Calculated properties

Task: estimate the rev-vdW-DF2//r²SCAN+rVV10 result for the reaction O-H* + Al(iBu)3 → O-Al(iBu)2* + isobutane (Al(iBu)3 = triisobutylaluminium) on amorphous SiO₂ surface bearing 4.1 OH groups per nm² (1.45 nm² of surface per supercell) (remark: r2SCAN+rVV10 missed its lab check on barriers; one patch of a glass that a learned potential made; the reference surface relaxed to a lower form; the slab has a lower form).
Answer: transition-state energy referenced to the reactants at infinite separation -0.93 eV